Calculated properties

Within r²SCAN, Ga2Al2As3Bi (space group Cmm2) is found to have a mass density of 5.226 g/cc, a mean NN distance of 2.509 Å, an a-axis length of 8.255 Å, a lattice parameter b of 8.271 Å, a length of lattice vector c of 5.836 Å and a mean bond length between the Bi site and its 4 nearest neighbours of 2.646 Å.